Calculations on a S dopant on an O site (site 4 of 4) in MgTi2O4 (magnesium titanium oxide) [R3m] (1/16 substitution) with HSE06 (remark: doubtful: the cells may differ in a second way, such as a distortion that only some of them made, so their differences needn't come from the stated change) yield a ΔE_sub of 3.42 eV.

With PET-OMat-S (machine-learned potential), we obtain for LaYGa2 [P4/mmm] a bulk modulus of 58 GPa.

With HSE06, we obtain for K3Na3Cd3SnPb2S12 [C2] a median optical excitation energy of 6.497 eV.

Calculations on LaH2I [P-3m1] with PET-OMat-S+D3(BJ) (machine-learned potential) yield a Voigt–Reuss–Hill shear modulus of 19.78 GPa, a Hill-averaged Young's modulus of 49.71 GPa, a second-order elastic constant C11 of 97.73 GPa, a second-order elastic constant C12 of 27.35 GPa, a second-order elastic constant C13 of 9.52 GPa and a second-order elastic constant C33 of 45.65 GPa.

With r²SCAN, we obtain for S substituting for F (6-fold site) in K2ZnF4 [I4/mmm] (1 in 20) a net magnetic moment of the simulation cell (spin only) of 1 μ_B and a largest local spin magnetic moment μ_spin of 0.601 μ_B.

With r²SCAN, we obtain for a slab cut parallel to the (11-20) plane of LiCrSe2 (lithium chromium selenide) (~7 Å thick ({110} of the parent cubic lattice), outermost Li replaced by Cu) a magnetic moment of 0.75 μ_B/atom.

Calculations on Cu3SbSe4 [Pmn2_1] with BEEF-vdW yield a DOS within ~0.4 eV of E_F of 0.372 states/eV per atom.

Calculations on the (100) face of intermetallic Hf2Ni2GaBi [I-42d] (8.5 Å thick layer) with r²SCAN yield an IP of 4.04 eV.

Calculations on intermetallic ZrFeRhGa [F-43m] with r²SCAN yield an a-axis length of 6.153 Å, a mass density of 9.114 g/cm3, a mean NN distance of 2.665 Å and a smallest interatomic separation of 2.665 Å.

With vdW-DF2, we obtain for pyrochlore gadolinium titanate a largest local spin magnetic moment μ_spin of 6.746 μ_B. In the lab, it shows an ordered moment of 7 μB (pyrochlore, polycrystal, for Gd, 0.8 K, on the ordered three quarters of Gd spins, intermediate phase, 160Gd-enriched, polarised neutron diffraction).

Calculations on a Br dopant on a S site (site 1 of 2) in SnHgS2 (tin mercury sulfide) [P3m1] (1/18 substitution) with r²SCAN+rVV10 yield a computed energy of the lowest unoccupied state relative to the highest occupied state of 0.000 eV.

With r²SCAN, we obtain for the (11-20) face of intermetallic Ag2PdSn [P-6m2] (4.5 Å thick layer) (remark: doubtful) a DOS within ~0.2 eV of E_F of 0.514 states/eV per atom.